DFT results

Within r2SCAN+DMFT at 600 K with no U on the anions, Ni3In2SbO8 (R-3m) (double counting: following, bands: r2scan, kelvin: 600, wavelength: 5000) is found to have a paramagnet's gap in DMFT's optics of 0.0 eV, a reflectance at 5000 nm by DMFT of 92 %, an absorption coefficient at 5000 nm by DMFT of 26.3 per μm, a weight of the conductivity under 0.5 eV by DMFT, as a share of the bands' of 71 %, a solar absorptance of a flat surface by DMFT of 74 % and a daylight transmittance of a metal's 10 nm film by DMFT of 92 %. ZnGa4ON4 (R3m) was studied in r2SCAN, where its shear modulus equals 95 GPa and its Young's modulus equals 244 GPa. Within r2SCAN, half-Heusler TiCoSb (F-43m) is found to have a bulk modulus of 154 GPa. Within PBEsol, Ni4Be3Si2 (R-3m) is found to have a density of 5.84 g/cm³, an energy above competing phases of 29 meV/atom and a states at Fermi level of 0.43 per eV per atom. Within r2SCAN, Cs2SnF6 (P-3m1) (temperature: 300) is found to have a lattice thermal conductivity along c at 300 K by the Boltzmann equation in r2SCAN of 0.68 W/(m K). HfTaN2 (P4/mmm) was studied in r2SCAN, where its net moment equals 0.00 μB/atom. Within r2SCAN, Th3Si2Se (Immm) is found to have a net moment of 0.00 μB/atom. Within r2SCAN, TmHf3B8 (P6/mmm) is found to have an energy of formation of -1.01 eV/atom. Ca2UO5 (P21/c) was studied in PBEsol, where its calculated band gap equals 2.16 eV. Within r2SCAN, CuAuSi3 (Pmma) (no spin) is found to have an energy of formation of 0.05 eV/atom. NaHg3 (P63/mmc) was studied in r2SCAN, where its volume equals 24.4 Å³/atom. Within Boltzmann equation in r2SCAN, with Co's mass set to 27, MgCo2O4 (Fd-3m) (temperature: 300, mass of: Co, mass: 27.0) is found to have a mean lattice thermal conductivity at 300 K by the Boltzmann equation in r2SCAN, with one element's mass changed of 60.72 W/(m K), a lattice thermal conductivity in its best direction at 300 K by the Boltzmann equation in r2SCAN, with one element's mass changed of 60.72 W/(m K), a lattice thermal conductivity in its worst direction at 300 K by the Boltzmann equation in r2SCAN, with one element's mass changed of 60.72 W/(m K), a ratio of the best direction's lattice thermal conductivity to the worst's at 300 K by the Boltzmann equation in r2SCAN, with one element's mass changed of 1.00, a mean lattice thermal conductivity with one isotope of each element at 300 K by the Boltzmann equation in r2SCAN, with one element's mass changed of 61.85 W/(m K) and a mean width of the phonons, as a share of their frequency, at 300 K by the Boltzmann equation in r2SCAN, with one element's mass changed of 0.40 %.